Relaxed structures from a DFT study of the reaction O-ZnCl* + H2O → O-Zn(OH)* + HCl (co-reactant's ligand exchange; following O-H* + ZnCl2 → O-ZnCl* + HCl; the grafted Zn is bonded to one O and one OH of the surface) on amorphous InGaZnO4 with 6.9 OH per nm²

They can include metastable forms, forms that only their symmetry keeps from distorting, and reference structures, such as a clean host or a free molecule. Many lattices were held, and may come from another functional. Learned potentials proposed many of the starting structures, and made any amorphous part.

A slab (12 Ga, 14 H, 12 In, 55 O and 12 Zn atoms), relaxed in r2SCAN+rVV10 with the first 49 atoms held:
105
Lattice="10.829 0 0 0.3179 10.7511 0 0 0 25" pbc="T T F"
H 6.159 1.301 6.038
H 9.985 6.903 6
O 6.706 1.677 6.732
H 1.831 8.44 6.737
O 10.09 6.826 6.95
O 8.868 9.608 7.05
H 6.772 5.285 7.134
O 2.513 8.651 7.381
H 3.297 10.146 7.561
Zn 3.717 7.121 7.902
Zn 6.086 3.032 8.03
O 6.423 4.947 7.963
O 2.601 5.678 8.016
In 7.698 0.346 8.124
Zn 0.766 6.134 8.088
Ga 9.493 8.29 8.071
O 3.888 10.652 8.162
O 5.386 7.717 8.442
O 4.489 2.702 9.114
O 0.259 7.92 9.051
O 1.716 3.176 9.243
Zn 1.709 9.127 9.236
Ga 4.83 9.322 9.173
O 7.258 2.042 9.269
In 2.622 1.39 9.402
H 9.552 5.044 9.396
O 10.501 5.272 9.447
O 6.345 10.305 9.376
O 8.415 7.617 9.45
In 3.377 4.463 9.578
In 6.727 6.307 9.645
O 9.246 10.389 9.787
O 0.994 0.127 9.881
O 3.435 8.629 10.243
In 5.629 1.426 10.6
O 8.09 4.944 10.619
O 4.987 5.459 10.582
Ga 10.218 0.599 10.681
O 9.913 2.411 10.734
Zn 8.079 2.971 10.749
In 10.23 7.105 10.838
In 7.68 9.351 10.783
In 0.573 3.853 10.89
O 3.678 0.929 11.12
O 2.184 5.177 11.183
Zn 4.381 7.154 11.381
O 6.287 7.765 11.385
O 6.467 2.804 11.964
Zn 2.419 8.977 11.968
O 0.567 8.506 11.88
O 6.585 0.074 11.98
O 1.539 2.363 12.125
O 10.404 5.535 12.223
Zn 5.666 4.576 12.296
Ga 8.676 4.974 12.444
O 8.773 8.314 12.44
O 9.955 0.348 12.529
Ga 2.891 1.194 12.87
O 3.294 7.318 12.905
Ga 7.122 7.546 13.097
Ga 10.281 9.337 13.089
O 8.901 3.288 13.209
O 7.175 5.71 13.228
In 2.285 5.434 13.286
O 3.034 10.107 13.334
In 10.752 2.178 13.456
In 6.535 1.259 13.607
O 4.249 4.611 13.665
O 4.444 1.644 13.896
O 5.994 8.5 14.188
Zn 4.091 8.615 14.154
O 1.634 1.342 14.47
O 0.953 4.072 14.543
Ga 4.718 3.243 14.776
O 1.304 6.61 14.843
O 10.809 9.626 14.839
O 6.589 2.936 15.031
Ga 8.393 3.348 15.02
O 7.424 0.048 15.09
Zn 1.892 10.295 15.195
H 1.856 7.283 15.301
O 8.369 7.914 15.43
O 9.744 2.111 15.469
O 9.102 4.93 15.572
Ga 7.021 9.179 15.575
O 2.912 8.684 15.749
Zn 9.229 0.308 15.758
Ga 0.19 5.36 15.77
In 1.482 2.562 16.116
Zn 10.278 8.406 16.232
O 3.61 3.18 16.297
Ga 8.446 6.393 16.512
H 3.391 8.759 16.583
H 3.697 3.939 16.886
O 1.409 0.668 17.033
O 10.275 6.679 16.975
O 6.055 9.047 17.117
O 0.96 4.289 17.214
O 9.961 10.025 17.369
H 0.633 0.412 17.553
O 7.036 6.121 17.58
H 5.97 9.882 17.587
H 6.568 6.961 17.695
H 0.475 4.334 18.045
H 9.312 9.944 18.073

A slab (1 Cl, 12 Ga, 13 H, 12 In, 55 O and 13 Zn atoms), relaxed in r2SCAN+rVV10 with the first 49 atoms held:
106
Lattice="10.829 0 0 0.3179 10.7511 0 0 0 25" pbc="T T F"
H 6.159 1.301 6.038
H 9.985 6.903 6
O 6.706 1.677 6.732
H 1.831 8.44 6.737
O 10.09 6.826 6.95
O 8.868 9.608 7.05
H 6.772 5.285 7.134
O 2.513 8.651 7.381
H 3.297 10.146 7.561
Zn 3.717 7.121 7.902
Zn 6.086 3.032 8.03
O 6.423 4.947 7.963
O 2.601 5.678 8.016
In 7.698 0.346 8.124
Zn 0.766 6.134 8.088
Ga 9.493 8.29 8.071
O 3.888 10.652 8.162
O 5.386 7.717 8.442
O 4.489 2.702 9.114
O 0.259 7.92 9.051
O 1.716 3.176 9.243
Zn 1.709 9.127 9.236
Ga 4.83 9.322 9.173
O 7.258 2.042 9.269
In 2.622 1.39 9.402
H 9.552 5.044 9.396
O 10.501 5.272 9.447
O 6.345 10.305 9.376
O 8.415 7.617 9.45
In 3.377 4.463 9.578
In 6.727 6.307 9.645
O 9.246 10.389 9.787
O 0.994 0.127 9.881
O 3.435 8.629 10.243
In 5.629 1.426 10.6
O 8.09 4.944 10.619
O 4.987 5.459 10.582
Ga 10.218 0.599 10.681
O 9.913 2.411 10.734
Zn 8.079 2.971 10.749
In 10.23 7.105 10.838
In 7.68 9.351 10.783
In 0.573 3.853 10.89
O 3.678 0.929 11.12
O 2.184 5.177 11.183
Zn 4.381 7.154 11.381
O 6.287 7.765 11.385
O 6.467 2.804 11.964
Zn 2.419 8.977 11.968
O 0.571 8.496 11.896
O 6.573 0.065 11.986
O 1.534 2.35 12.103
O 10.405 5.54 12.223
Zn 5.662 4.567 12.302
Ga 8.681 4.965 12.448
O 9.969 0.342 12.536
O 8.78 8.308 12.475
Ga 2.901 1.225 12.867
O 3.329 7.341 12.926
Ga 7.124 7.529 13.065
Ga 10.298 9.339 13.115
O 8.898 3.282 13.208
O 7.176 5.705 13.22
In 2.289 5.429 13.293
O 3.036 10.125 13.316
In 10.763 2.19 13.47
In 6.573 1.268 13.614
O 4.259 4.61 13.674
O 4.468 1.648 13.885
Zn 4.212 8.738 14.003
O 6.073 8.469 14.217
O 1.655 1.337 14.456
O 0.949 4.022 14.495
Ga 4.736 3.24 14.794
O 10.84 9.584 14.873
O 6.615 2.949 15.026
Ga 8.418 3.389 15.034
O 1.503 6.536 14.977
O 7.787 10.75 15.052
Zn 1.918 10.294 15.197
O 9.739 2.12 15.469
O 9.134 5.012 15.49
Ga 0.233 5.345 15.718
Ga 6.976 9.214 15.668
Zn 9.237 0.317 15.778
O 3.289 8.917 15.831
O 8.298 7.967 15.902
In 1.538 2.541 16.12
Zn 2.845 7.054 16.139
O 3.626 3.181 16.298
Zn 10.27 8.43 16.34
H 4.037 9.233 16.41
Ga 8.559 6.319 16.719
H 3.707 3.983 16.849
O 1.43 0.632 16.999
O 10.397 6.661 16.997
O 5.686 9.453 16.952
O 0.933 4.244 17.168
O 10.051 10.1 17.409
H 0.653 0.381 17.523
Cl 4.14 6.077 17.574
H 5.772 8.816 17.671
H 6.53 5.872 17.809
H 0.52 4.329 18.032
O 7.462 5.686 17.976
H 9.42 10.06 18.135

A slab (1 Cl, 12 Ga, 13 H, 12 In, 55 O and 13 Zn atoms), relaxed in r2SCAN+rVV10 with the first 49 atoms held:
106
Lattice="10.829 0 0 0.3179 10.7511 0 0 0 25" pbc="T T F"
H 6.159 1.301 6.038
H 9.985 6.903 6
O 6.706 1.677 6.732
H 1.831 8.44 6.737
O 10.09 6.826 6.95
O 8.868 9.608 7.05
H 6.772 5.285 7.134
O 2.513 8.651 7.381
H 3.297 10.146 7.561
Zn 3.717 7.121 7.902
Zn 6.086 3.032 8.03
O 6.423 4.947 7.963
O 2.601 5.678 8.016
In 7.698 0.346 8.124
Zn 0.766 6.134 8.088
Ga 9.493 8.29 8.071
O 3.888 10.652 8.162
O 5.386 7.717 8.442
O 4.489 2.702 9.114
O 0.259 7.92 9.051
O 1.716 3.176 9.243
Zn 1.709 9.127 9.236
Ga 4.83 9.322 9.173
O 7.258 2.042 9.269
In 2.622 1.39 9.402
H 9.552 5.044 9.396
O 10.501 5.272 9.447
O 6.345 10.305 9.376
O 8.415 7.617 9.45
In 3.377 4.463 9.578
In 6.727 6.307 9.645
O 9.246 10.389 9.787
O 0.994 0.127 9.881
O 3.435 8.629 10.243
In 5.629 1.426 10.6
O 8.09 4.944 10.619
O 4.987 5.459 10.582
Ga 10.218 0.599 10.681
O 9.913 2.411 10.734
Zn 8.079 2.971 10.749
In 10.23 7.105 10.838
In 7.68 9.351 10.783
In 0.573 3.853 10.89
O 3.678 0.929 11.12
O 2.184 5.177 11.183
Zn 4.381 7.154 11.381
O 6.287 7.765 11.385
O 6.467 2.804 11.964
Zn 2.419 8.977 11.968
O 0.567 8.502 11.893
O 6.567 0.061 11.987
O 1.53 2.328 12.087
O 10.401 5.542 12.221
Zn 5.659 4.569 12.299
Ga 8.678 4.968 12.446
O 9.958 0.343 12.534
O 8.772 8.307 12.483
Ga 2.9 1.214 12.869
O 3.319 7.338 12.916
Ga 7.114 7.525 13.066
Ga 10.292 9.34 13.114
O 8.888 3.283 13.203
O 7.17 5.701 13.216
In 2.282 5.441 13.296
O 3.045 10.111 13.334
In 10.76 2.189 13.457
In 6.575 1.273 13.608
O 4.255 4.614 13.67
O 4.468 1.65 13.89
Zn 4.188 8.688 14.044
O 6.06 8.43 14.243
O 1.654 1.342 14.45
O 0.926 4.014 14.461
Ga 4.737 3.247 14.787
O 10.843 9.591 14.869
O 7.5 0.011 15.034
O 6.61 2.939 15.044
Ga 8.412 3.391 15.026
O 1.456 6.522 14.959
Zn 1.925 10.296 15.193
O 9.742 2.134 15.463
O 9.098 5.026 15.488
Ga 6.965 9.243 15.649
Ga 0.191 5.319 15.697
Zn 9.264 0.328 15.774
O 3.25 8.857 15.858
O 8.274 8.004 15.959
In 1.54 2.56 16.105
O 3.636 3.206 16.305
Zn 2.625 7.095 16.293
Zn 10.258 8.451 16.339
H 4.002 9.2 16.421
Ga 8.556 6.341 16.732
O 5.601 9.621 16.822
H 3.697 4.016 16.85
O 1.485 0.638 16.984
O 10.403 6.678 16.974
O 0.703 4.143 17.189
H 5.659 10.508 17.191
O 10.079 10.122 17.412
H 0.729 0.39 17.538
H 1.273 4.617 17.815
O 7.28 5.818 17.869
Cl 3.358 5.932 17.961
H 9.452 10.072 18.139
H 7.553 5.094 18.439

A slab (1 Cl, 12 Ga, 13 H, 12 In, 55 O and 13 Zn atoms), relaxed in r2SCAN+rVV10 with the first 49 atoms held:
106
Lattice="10.829 0 0 0.3179 10.7511 0 0 0 25" pbc="T T F"
H 6.159 1.301 6.038
H 9.985 6.903 6
O 6.706 1.677 6.732
H 1.831 8.44 6.737
O 10.09 6.826 6.95
O 8.868 9.608 7.05
H 6.772 5.285 7.134
O 2.513 8.651 7.381
H 3.297 10.146 7.561
Zn 3.717 7.121 7.902
Zn 6.086 3.032 8.03
O 6.423 4.947 7.963
O 2.601 5.678 8.016
In 7.698 0.346 8.124
Zn 0.766 6.134 8.088
Ga 9.493 8.29 8.071
O 3.888 10.652 8.162
O 5.386 7.717 8.442
O 4.489 2.702 9.114
O 0.259 7.92 9.051
O 1.716 3.176 9.243
Zn 1.709 9.127 9.236
Ga 4.83 9.322 9.173
O 7.258 2.042 9.269
In 2.622 1.39 9.402
H 9.552 5.044 9.396
O 10.501 5.272 9.447
O 6.345 10.305 9.376
O 8.415 7.617 9.45
In 3.377 4.463 9.578
In 6.727 6.307 9.645
O 9.246 10.389 9.787
O 0.994 0.127 9.881
O 3.435 8.629 10.243
In 5.629 1.426 10.6
O 8.09 4.944 10.619
O 4.987 5.459 10.582
Ga 10.218 0.599 10.681
O 9.913 2.411 10.734
Zn 8.079 2.971 10.749
In 10.23 7.105 10.838
In 7.68 9.351 10.783
In 0.573 3.853 10.89
O 3.678 0.929 11.12
O 2.184 5.177 11.183
Zn 4.381 7.154 11.381
O 6.287 7.765 11.385
O 6.467 2.804 11.964
Zn 2.419 8.977 11.968
O 0.568 8.498 11.896
O 6.565 0.06 11.987
O 1.534 2.336 12.09
O 10.403 5.54 12.221
Zn 5.661 4.57 12.298
O 9.965 0.341 12.536
Ga 8.681 4.962 12.452
O 8.775 8.309 12.484
Ga 2.905 1.22 12.868
O 3.324 7.34 12.921
Ga 7.118 7.525 13.062
Ga 10.297 9.34 13.118
O 8.888 3.27 13.199
O 7.171 5.701 13.213
In 2.286 5.439 13.295
O 3.045 10.117 13.327
In 10.764 2.19 13.46
In 6.59 1.282 13.599
O 4.26 4.616 13.675
O 4.475 1.649 13.887
Zn 4.201 8.711 14.028
O 6.067 8.436 14.238
O 1.659 1.341 14.45
O 0.946 4.018 14.469
Ga 4.75 3.246 14.785
O 10.849 9.582 14.874
O 7.518 0.023 15.026
O 6.619 2.939 15.031
Ga 8.419 3.388 15.032
O 1.466 6.53 14.969
Zn 1.927 10.297 15.195
O 9.122 5.034 15.424
O 9.753 2.136 15.464
Ga 6.976 9.264 15.632
Ga 0.199 5.328 15.699
Zn 9.283 0.329 15.779
O 3.27 8.877 15.847
O 8.276 8.019 15.956
In 1.564 2.564 16.103
Zn 2.701 7.083 16.238
O 3.656 3.192 16.307
Zn 10.258 8.438 16.348
H 4.021 9.214 16.413
Ga 8.523 6.32 16.665
O 5.63 9.597 16.841
H 3.735 3.999 16.855
O 1.499 0.644 16.986
O 10.364 6.66 16.975
O 0.726 4.15 17.176
H 5.688 10.472 17.237
O 10.097 10.115 17.412
H 0.741 0.4 17.54
O 7.272 5.537 17.673
H 1.189 4.595 17.896
Cl 3.632 5.979 17.852
H 6.515 6.098 17.875
H 9.478 10.083 18.147

A slab (1 Cl, 12 Ga, 15 H, 12 In, 56 O and 13 Zn atoms), relaxed in r2SCAN+rVV10 with the first 49 atoms held:
109
Lattice="10.829 0 0 0.3179 10.7511 0 0 0 25" pbc="T T F"
H 6.159 1.301 6.038
H 9.985 6.903 6
O 6.706 1.677 6.732
H 1.831 8.44 6.737
O 10.09 6.826 6.95
O 8.868 9.608 7.05
H 6.772 5.285 7.134
O 2.513 8.651 7.381
H 3.297 10.146 7.561
Zn 3.717 7.121 7.902
Zn 6.086 3.032 8.03
O 6.423 4.947 7.963
O 2.601 5.678 8.016
In 7.698 0.346 8.124
Zn 0.766 6.134 8.088
Ga 9.493 8.29 8.071
O 3.888 10.652 8.162
O 5.386 7.717 8.442
O 4.489 2.702 9.114
O 0.259 7.92 9.051
O 1.716 3.176 9.243
Zn 1.709 9.127 9.236
Ga 4.83 9.322 9.173
O 7.258 2.042 9.269
In 2.622 1.39 9.402
H 9.552 5.044 9.396
O 10.501 5.272 9.447
O 6.345 10.305 9.376
O 8.415 7.617 9.45
In 3.377 4.463 9.578
In 6.727 6.307 9.645
O 9.246 10.389 9.787
O 0.994 0.127 9.881
O 3.435 8.629 10.243
In 5.629 1.426 10.6
O 8.09 4.944 10.619
O 4.987 5.459 10.582
Ga 10.218 0.599 10.681
O 9.913 2.411 10.734
Zn 8.079 2.971 10.749
In 10.23 7.105 10.838
In 7.68 9.351 10.783
In 0.573 3.853 10.89
O 3.678 0.929 11.12
O 2.184 5.177 11.183
Zn 4.381 7.154 11.381
O 6.287 7.765 11.385
O 6.467 2.804 11.964
Zn 2.419 8.977 11.968
O 0.56 8.492 11.92
O 6.583 0.068 11.989
O 1.511 2.307 12.086
O 10.402 5.511 12.196
Zn 5.675 4.568 12.288
O 9.945 0.342 12.54
Ga 8.69 4.94 12.506
O 8.766 8.302 12.502
Ga 2.882 1.202 12.867
O 3.341 7.353 12.916
Ga 7.099 7.521 13.05
Ga 10.279 9.346 13.129
O 7.153 5.7 13.219
O 8.821 3.223 13.259
In 2.357 5.445 13.281
O 3.022 10.109 13.335
In 10.719 2.214 13.446
In 6.63 1.318 13.588
O 4.271 4.576 13.638
O 4.462 1.609 13.881
Zn 4.18 8.704 14.061
O 6.064 8.44 14.239
O 1.565 1.298 14.446
O 1.028 4.001 14.414
Ga 4.71 3.212 14.766
O 10.777 9.579 14.91
O 7.542 0.009 15.008
O 6.585 2.944 15.026
O 9.294 5.219 14.974
O 1.614 6.523 15
Ga 8.377 3.524 15.147
Zn 1.885 10.263 15.203
Ga 0.291 5.358 15.545
O 9.737 2.262 15.576
Ga 6.922 9.301 15.629
Zn 9.271 0.425 15.779
O 3.262 8.921 15.863
In 1.486 2.544 16.078
O 8.131 7.997 16.141
O 3.589 3.132 16.282
Ga 8.545 6.244 16.357
Zn 2.833 7.073 16.35
Zn 10.121 8.495 16.402
H 3.995 9.313 16.41
H 3.707 3.965 16.778
O 5.611 9.786 16.819
O 7.774 4.666 16.947
O 10.309 6.645 16.922
O 1.416 0.651 17.01
Cl 4.668 5.963 17.028
H 5.623 10.737 16.974
O 0.808 4.254 17.127
H 6.82 4.684 17.116
O 9.975 10.163 17.44
H 0.666 0.406 17.571
H 10.9 4.13 17.737
H 0.791 6.816 17.817
O 1.726 7.088 18.085
H 9.3 10.152 18.126
H 2.067 6.399 18.666

A slab (1 Cl, 12 Ga, 15 H, 12 In, 56 O and 13 Zn atoms), relaxed in r2SCAN+rVV10 with the first 49 atoms held:
109
Lattice="10.829 0 0 0.3179 10.7511 0 0 0 25" pbc="T T F"
H 6.159 1.301 6.038
H 9.985 6.903 6
O 6.706 1.677 6.732
H 1.831 8.44 6.737
O 10.09 6.826 6.95
O 8.868 9.608 7.05
H 6.772 5.285 7.134
O 2.513 8.651 7.381
H 3.297 10.146 7.561
Zn 3.717 7.121 7.902
Zn 6.086 3.032 8.03
O 6.423 4.947 7.963
O 2.601 5.678 8.016
In 7.698 0.346 8.124
Zn 0.766 6.134 8.088
Ga 9.493 8.29 8.071
O 3.888 10.652 8.162
O 5.386 7.717 8.442
O 4.489 2.702 9.114
O 0.259 7.92 9.051
O 1.716 3.176 9.243
Zn 1.709 9.127 9.236
Ga 4.83 9.322 9.173
O 7.258 2.042 9.269
In 2.622 1.39 9.402
H 9.552 5.044 9.396
O 10.501 5.272 9.447
O 6.345 10.305 9.376
O 8.415 7.617 9.45
In 3.377 4.463 9.578
In 6.727 6.307 9.645
O 9.246 10.389 9.787
O 0.994 0.127 9.881
O 3.435 8.629 10.243
In 5.629 1.426 10.6
O 8.09 4.944 10.619
O 4.987 5.459 10.582
Ga 10.218 0.599 10.681
O 9.913 2.411 10.734
Zn 8.079 2.971 10.749
In 10.23 7.105 10.838
In 7.68 9.351 10.783
In 0.573 3.853 10.89
O 3.678 0.929 11.12
O 2.184 5.177 11.183
Zn 4.381 7.154 11.381
O 6.287 7.765 11.385
O 6.467 2.804 11.964
Zn 2.419 8.977 11.968
O 0.56 8.495 11.914
O 6.587 0.071 11.99
O 1.513 2.308 12.091
O 10.401 5.51 12.197
Zn 5.673 4.566 12.288
O 9.946 0.347 12.54
Ga 8.69 4.937 12.508
O 8.765 8.303 12.502
Ga 2.886 1.204 12.869
O 3.337 7.35 12.915
Ga 7.098 7.52 13.051
Ga 10.278 9.35 13.118
O 7.153 5.7 13.22
O 8.823 3.222 13.266
In 2.353 5.441 13.285
O 3.018 10.11 13.336
In 10.724 2.22 13.454
In 6.633 1.319 13.59
O 4.264 4.565 13.631
O 4.465 1.606 13.884
Zn 4.171 8.697 14.062
O 6.058 8.448 14.228
O 1.026 4.001 14.421
O 1.57 1.3 14.458
Ga 4.71 3.212 14.771
O 10.78 9.582 14.899
O 7.541 0.003 15.014
O 6.588 2.94 15.028
O 9.298 5.216 14.982
O 1.614 6.53 15.004
Ga 8.381 3.52 15.157
Zn 1.889 10.263 15.199
O 9.742 2.252 15.58
Ga 0.295 5.362 15.556
Ga 6.915 9.294 15.626
Zn 9.271 0.417 15.775
O 3.264 8.928 15.871
In 1.484 2.541 16.094
O 8.121 7.983 16.125
O 3.594 3.119 16.288
Zn 2.855 7.054 16.347
Zn 10.102 8.478 16.348
Ga 8.54 6.231 16.366
H 4.011 9.321 16.399
H 3.699 3.951 16.787
O 5.611 9.79 16.822
O 7.775 4.648 16.95
Cl 4.729 5.981 16.91
O 10.301 6.648 16.934
O 1.397 0.646 17.036
H 5.627 10.744 16.96
O 0.875 4.287 17.105
H 6.819 4.661 17.107
O 9.989 10.134 17.436
H 0.597 0.425 17.537
H 0.78 6.991 17.808
H 0.279 4.284 17.861
O 1.721 7.256 18.059
H 9.304 10.123 18.112
H 1.688 8.157 18.402

A slab (1 Cl, 12 Ga, 15 H, 12 In, 56 O and 13 Zn atoms), relaxed in r2SCAN+rVV10 with the first 49 atoms held:
109
Lattice="10.829 0 0 0.3179 10.7511 0 0 0 25" pbc="T T F"
H 6.159 1.301 6.038
H 9.985 6.903 6
O 6.706 1.677 6.732
H 1.832 8.44 6.737
O 10.09 6.826 6.95
O 8.868 9.608 7.05
H 6.772 5.285 7.134
O 2.513 8.651 7.381
H 3.297 10.146 7.561
Zn 3.717 7.121 7.902
Zn 6.086 3.032 8.03
O 6.423 4.947 7.963
O 2.601 5.678 8.016
In 7.698 0.346 8.124
Zn 0.766 6.134 8.088
Ga 9.493 8.29 8.071
O 3.888 10.652 8.162
O 5.386 7.717 8.442
O 4.489 2.702 9.114
O 0.259 7.92 9.051
O 1.716 3.176 9.243
Zn 1.709 9.127 9.236
Ga 4.83 9.322 9.173
O 7.258 2.042 9.269
In 2.622 1.39 9.402
H 9.552 5.044 9.396
O 10.501 5.272 9.447
O 8.415 7.617 9.45
O 6.345 10.305 9.376
In 3.377 4.463 9.578
In 6.727 6.307 9.645
O 9.246 10.39 9.787
O 0.994 0.127 9.881
O 3.435 8.628 10.243
In 5.629 1.426 10.6
O 8.09 4.944 10.619
O 4.987 5.459 10.582
Ga 10.218 0.599 10.681
O 9.913 2.411 10.734
Zn 8.079 2.971 10.749
In 10.23 7.105 10.838
In 7.68 9.351 10.783
In 0.573 3.853 10.89
O 3.678 0.929 11.12
O 2.184 5.177 11.183
Zn 4.381 7.154 11.381
O 6.286 7.765 11.385
O 6.467 2.804 11.964
Zn 2.419 8.978 11.968
O 0.564 8.503 11.894
O 6.576 0.066 11.983
O 1.528 2.33 12.093
O 10.398 5.545 12.226
Zn 5.656 4.563 12.294
Ga 8.674 4.972 12.443
O 9.948 0.346 12.534
O 8.769 8.305 12.487
Ga 2.897 1.207 12.87
O 3.321 7.34 12.916
Ga 7.104 7.525 13.066
Ga 10.285 9.344 13.108
O 8.89 3.293 13.216
O 7.168 5.701 13.221
In 2.297 5.452 13.306
O 3.04 10.111 13.324
In 10.751 2.188 13.452
In 6.567 1.269 13.609
O 4.232 4.564 13.626
O 4.464 1.632 13.896
Zn 4.175 8.684 14.064
O 6.059 8.453 14.229
O 1.626 1.321 14.45
O 0.925 4.01 14.474
Ga 4.718 3.242 14.788
O 10.817 9.586 14.869
O 6.603 2.941 15.042
Ga 8.401 3.404 15.034
O 1.513 6.506 15.017
O 7.817 10.747 15.029
Zn 1.91 10.282 15.203
O 9.735 2.15 15.485
O 9.111 5.035 15.514
Ga 0.21 5.336 15.677
Ga 6.944 9.241 15.654
Zn 9.25 0.342 15.775
O 3.252 8.918 15.852
O 8.228 7.969 16.002
In 1.502 2.545 16.097
O 3.598 3.13 16.293
Zn 2.77 7.076 16.333
Zn 10.19 8.462 16.317
H 3.99 9.273 16.416
H 3.72 3.957 16.798
Cl 4.649 5.969 16.844
Ga 8.519 6.312 16.772
O 5.631 9.659 16.866
O 1.413 0.648 17.004
O 10.377 6.686 17.005
H 5.685 10.582 17.137
O 0.845 4.227 17.2
O 10.018 10.114 17.418
H 0.653 0.387 17.546
H 0.169 4.106 17.877
H 0.828 6.88 17.88
O 7.635 5.576 18.132
H 6.688 5.762 18.087
O 1.781 7.141 18.117
H 9.361 10.066 18.119
H 2.131 6.466 18.708

A slab (12 Ga, 14 H, 12 In, 56 O and 13 Zn atoms), relaxed in r2SCAN+rVV10 with the first 49 atoms held:
107
Lattice="10.829 0 0 0.3179 10.7511 0 0 0 25" pbc="T T F"
H 6.159 1.301 6.038
H 9.985 6.903 6
O 6.706 1.677 6.732
H 1.831 8.44 6.737
O 10.09 6.826 6.95
O 8.868 9.608 7.05
H 6.772 5.285 7.134
O 2.513 8.651 7.381
H 3.297 10.146 7.561
Zn 3.717 7.121 7.902
Zn 6.086 3.032 8.03
O 6.423 4.947 7.963
O 2.601 5.678 8.016
In 7.698 0.346 8.124
Zn 0.766 6.134 8.088
Ga 9.493 8.29 8.071
O 3.888 10.652 8.162
O 5.386 7.717 8.442
O 4.489 2.702 9.114
O 0.259 7.92 9.051
O 1.716 3.176 9.243
Zn 1.709 9.127 9.236
Ga 4.83 9.322 9.173
O 7.258 2.042 9.269
In 2.622 1.39 9.402
H 9.552 5.044 9.396
O 10.501 5.272 9.447
O 6.345 10.305 9.376
O 8.415 7.617 9.45
In 3.377 4.463 9.578
In 6.727 6.307 9.645
O 9.246 10.389 9.787
O 0.994 0.127 9.881
O 3.435 8.629 10.243
In 5.629 1.426 10.6
O 8.09 4.944 10.619
O 4.987 5.459 10.582
Ga 10.218 0.599 10.681
O 9.913 2.411 10.734
Zn 8.079 2.971 10.749
In 10.23 7.105 10.838
In 7.68 9.351 10.783
In 0.573 3.853 10.89
O 3.678 0.929 11.12
O 2.184 5.177 11.183
Zn 4.381 7.154 11.381
O 6.287 7.765 11.385
O 6.467 2.804 11.964
Zn 2.419 8.977 11.968
O 0.583 8.487 11.887
O 6.576 0.068 11.984
O 1.53 2.35 12.11
O 10.41 5.543 12.228
Zn 5.66 4.57 12.297
Ga 8.683 4.966 12.443
O 8.796 8.311 12.44
O 9.975 0.341 12.534
Ga 2.9 1.228 12.866
O 3.315 7.338 12.929
Ga 7.151 7.535 13.071
Ga 10.311 9.337 13.096
O 8.909 3.282 13.19
O 7.184 5.708 13.227
In 2.249 5.444 13.294
O 3.024 10.126 13.328
In 10.773 2.179 13.491
In 6.549 1.259 13.615
O 4.234 4.613 13.641
O 4.456 1.652 13.896
Zn 4.206 8.737 13.996
O 6.063 8.515 14.159
O 1.683 1.355 14.47
O 0.934 4.016 14.514
Ga 4.726 3.263 14.779
O 10.886 9.595 14.844
O 6.597 2.947 15.017
Ga 8.402 3.333 15.001
O 1.439 6.538 15.008
O 7.444 0.028 15.086
Zn 1.949 10.304 15.209
O 9.713 2.077 15.44
O 9.098 4.935 15.536
O 8.377 7.933 15.527
Ga 7.018 9.187 15.607
Zn 9.246 0.28 15.776
Ga 0.199 5.305 15.757
O 3.315 8.858 15.851
In 1.672 2.583 16.118
Zn 2.93 6.957 16.063
Zn 10.342 8.371 16.23
O 3.683 3.313 16.318
Ga 8.486 6.38 16.521
H 4.049 9.136 16.45
H 3.747 4.264 16.691
O 1.514 0.655 16.994
O 10.298 6.647 16.995
O 5.864 9.164 17.027
O 3.908 5.766 17.078
O 0.766 4.137 17.217
H 4.839 6.009 17.201
O 10.036 9.999 17.362
H 0.753 0.431 17.549
O 6.976 6.246 17.529
H 6.018 8.345 17.521
H 1.182 4.561 17.974
H 9.399 9.933 18.08
H 7.036 5.588 18.229
